Calculations on a Si atom (bonded to 2 N and 2 C) of intact adsorbed SiMe2(NMe2)2 on α-cristobalite SiO2(101) with 4.9 F per nm² (coverage 0.61 per nm²) with r2SCAN+rVV10 yield a min. Si-N bond distance of 1.71 Å, a maximum Si–N bond length of 1.87 Å, a min. Si-C bond distance of 1.85 Å, a maximum Si–C bond length of 1.86 Å and a height h above the top non-H atom of the adsorbate-free slab of 1.9 Å.
With transition-state theory on PBEsol, we obtain for a single Fe adatom at a close-packed step on vicinal Rh(100) (remark: the same calculation in r2SCAN+rVV10 missed its lab check on barriers; the prefactor is assumed, and may be tenfold off) an exchange rate per path for step descent at 25 °C of 2.9e-06 s⁻¹, an exchange rate per path for step descent at 100 °C of 0.012 s⁻¹, an exchange rate per path for step descent at 250 °C of 180 s⁻¹ and an exchange rate per path for step descent at 400 °C of 35000 s⁻¹.
With rev-vdW-DF2, we obtain for crystalline OsOF5 (molecular crystal, orthorhombic Pna2_1, primitive cell with 4 formula units) an Os-O bond length (avg.) of 1.692 Å, an Os-F bond length (avg.) of 1.885 Å, a closest approach of fluorine atoms in different molecules of 2.89 Å, an intermolecular d_min(F···O) of 2.94 Å and an intermolecular d_min(Os···F) of 3.52 Å.
With harmonic transition-state theory on RPBE//rev-vdW-DF2, we obtain for the reaction TaCp2N* → TaCpN* + (Cp)* on N-terminated ε-TaN(10-11) (remark: an adsorbate's ring lies on the surface, and has nearly left its metal) a log10(k1/s⁻¹), forward step, T = 200 °C of 11.2, a log10(k1/s⁻¹), forward step, T = 300 °C of 11.6 and a log10(k1/s⁻¹), forward step, T = 400 °C of 11.8.